Calculated properties

Compound, Symmetry, Case, Functional, Remark, Result
amorphous InGaZnO_x (In/Ga/Zn molar ratio 5/1/6), -, "O atom (bonded to 2 In and 1 Zn; 3.28 Å from the defect) at an O vacancy with one H 2.1 Å away (charge -1; as H on metal; the missing O was bonded to 2 In and 2 Zn; the metals nearest to the vacant site are In at 1.4 Å, Zn at 2.2 Å, Zn at 2.6 Å, Zn at 2.7 Å and In at 2.7 Å)", LAK on r²SCAN geometries, "such values missed their lab check; a learned potential made the glass; the structure isn't a minimum in HSE06; it may ionize in a larger cell; metals trap two of the electrons, and in HSE06 such forms are almost never as stable as charge +1", quadrupole coupling C_Q of ¹⁷O 5.00 MHz
SiH₂I₂* dissociating into SiHI₂* and H* on Ru/Si-terminated RuSi (CsCl type) (110) precovered with 2.1 trimethylenemethane per square nanometre, -, "0.97 nm² cell, tmm: trimethylenemethane", harmonic transition-state theory on optB88-vdW//rev-vdW-DF2, "the same calculation in rev-vdW-DF2 missed its lab check on clean surfaces' barriers; the surface itself rearranges; the layer rearranges into a higher form than its reference, and a lower one may exist; it may split as it lands; the barrier may be too low, as DFT didn't follow the whole path", log10 of the forward rate constant in s⁻¹ (200 °C) 12.2; log10 of the forward rate constant in s⁻¹ (300 °C) 12.3; log10 of the forward rate constant in s⁻¹ (400 °C) 12.4
"Si₀.₅Ge₀.₅(100)-(2×1) precovered with 1 ML Cl (one per dimer atom), after adsorptive uptake of 13.1 O/nm²", -, "removal of one surface atom as GeO(g), surface area of 1.23 nm² per cell", RPBE//r²SCAN+rVV10, "not checked against measurements; a rebuilt layer, which a real surface needn't reach; an upper bound; one random arrangement of the alloy", "removal energy (at the easiest site found, with any ligands taken from the surface) 1.75 eV"
amorphous In-Ga-Zn oxide (In:Ga:Zn = 1:2:1), -, "O atom (bonded to 1 In, 1 Ga and 1 Zn at 1.84 to 2.08 Å), defect-free, quenched sample 7", r²SCAN with semicore states, such values missed their lab check; a learned potential made the glass, quadrupole coupling C_Q of ¹⁷O 3.85 MHz
reaction Rh(acac)3(g) + 9 N2H4(g) → Rh(s) + 6 CO(g) + 21/2 H2(g) + 9 N2(g) + 9 CH4(g), -, acac: acetylacetonate, ωB97M-V with measured sublimation enthalpies, this method missed its lab check, reaction enthalpy at 298 K -9.76 eV
α-cristobalite SiO2(101) with 4.9 single silanols per nm², -, "band of the Si-O stretch of OH bonded to Si (one mode per cell) at the reacting site after the step O-HfCl3* + MeOH → O-HfCl2(OMe)* + HCl (earlier: HfCl4 binds at O-H and loses Cl as HCl), 1.6 nm² cell", rev-vdW-DF2, not checked against measurements; the product may have lower forms, "infrared intensity (per cell, field normal to the surface) 51 km/mol"
reaction of adsorbed cyclo[CCHCH₂CH₂CHCHCH₂CH] with adsorbed O to adsorbed cyclo[CCH₂CH₂CHCCHCH₂CH] and OH on Pt(111), -, -, optB88-vdW//rev-vdW-DF2, the same calculation in rev-vdW-DF2 missed its lab check, activation barrier from the separately adsorbed reactants 1.37 eV
bixbyite In₂O₃, -, "Zn_In-Al_In pair, charge 0, spin 1/2, on the In site with 6 O at a mean 2.18 Å and the In site with 6 O at a mean 2.19 Å, about C1 symmetry, nucleus: Zn with 4 O at 2.01 to 2.14 Å, part of the defect, 2.65 Å from the atom with the most spin", DFT-HSE06, "a lower, rearranged state exists", quadrupole coupling eQVzz/h of ⁶⁷Zn -19.4 MHz; field-gradient asymmetry η 0.84; net spin on the atom (in its Voronoi cell) -0.001 electrons; net s spin on the atom (in its PAW sphere) -0.004 electrons; net p spin on the atom (in its PAW sphere) -0.004 electrons; net d spin on the atom (in its PAW sphere) 0.009 electrons
inward transport of atomic carbon at the ZrSi₂ (021) facet terminated by silicon, -, "axes c < a < b, 1.6 C atoms/nm², from its most stable site up to 2.58 Å deep to that 2.58 to 5.16 Å deep", r²SCAN+rVV10 + harmonic transition-state theory on rescaled rev-vdW-DF2 geometries and vibrations, not checked against measurements; a host atom moved far off its site, log10 of the rate constant in s⁻¹ (200 °C) -12.0; log10 of the rate constant in s⁻¹ (300 °C) -7.7; log10 of the rate constant in s⁻¹ (400 °C) -4.6
Ir, #225, "titanium atoms randomly occupying iridium lattice sites, defect-to-lattice-site ratio 5.8:100", DFT-PBEsol, -, shortest distance from Ti to the nearest Ti 2.83 Å; shortest distance from Ti to the nearest Ir 2.60 Å; shortest distance from Ir to the nearest Ir 2.64 Å
Mg diffusion along the Σ5 (001) twist grain boundary in fcc Al, -, -, RPBE, the same calculation in r2SCAN missed its lab check, segregation energy from its most stable site in bulk Al (negative if bound) -0.21 eV
[Ca(NO₃)(OH)(H₂O)₅] in aqueous solution, -, "distorted pentagonal bipyramidal, singlet, ligand bound by 1 O; ligand, in any protonation state: nitrate", B3LYP-D4/C-PCM with no outer waters, -, O-H bond length of the most positive H 0.970 Å; zero-point energy 381.4 kJ/mol; coordination number of Ca 7
clean CoO(100) slab, -, "reaction Co* + 2 HCl(g) + 2 CO(g) → Co vacancy holding 2 H + CoCl2(CO)2(g) at a top Co atom (originally bonded to 5 O), surface area of 1.42 nm² per cell", HSE06-D3(BJ)//r²SCAN+rVV10, not checked against measurements; a structure isn't fully relaxed; another spin state is close in energy, overall reaction energy per atom removed -0.90 eV
zinc blende GaP, #216, "v_Ga-Si_Ga pair, charge +1, spin 3/2, about Cs symmetry, nucleus: P with 4 Ga at 2.36 to 2.37 Å, 6.7 Å from the atom with the most spin, mean of 2 alike", DFT-HSE06, the ground state is unsure, net spin on the atom (in its Voronoi cell) 0.046 electrons; net s spin on the atom (in its PAW sphere) 0.002 electrons; net p spin on the atom (in its PAW sphere) 0.028 electrons
bare In0.5Ga0.5As(110), -, "surface As atom (bonded to 2 Ga and In, and to O of the adsorbate; 0.6 Å below the adsorbate-free surface's top heavy atom) beside intact adsorbed O3, coverage 0.69 per nm²", HSE06 ΔSCF on r²SCAN+rVV10 geometries, "its lab check passed, but had no case like this; the alloy is an ordered stand-in; its calibration, in a metal, may not carry over; at best metastable, as a reacted form is lower", "core-level As 3d5/2 binding energy (from the vacuum level of the adsorbate-free surface, calibrated to one measured line) 46.81 eV"
gaseous Os(C7H10)(C6H6) (C7H10 has SMILES CC1=CCCC=C1), -, "from the crystal with space group P212121, 4 formula units per primitive cell, hypothetical packing copied from the Ru analogue", rev-vdW-DF2, -, lowest harmonic wavenumber 28 cm-1